| Crystal | Case | Method | Remark | Quadrupole coupling C_Q of ¹⁷O [MHz] |
|---|---|---|---|---|
| reduced-density amorphous InGaZnO4 (ρ = 5.24 g cm⁻³) | O atom (bonded to 2 In and 1 Ga at 1.85 to 2.10 Å), non-defective cell, melt-quench realization 8 | r²SCAN with semicore states | such values missed their lab check; a learned potential made the glass | 5.06 |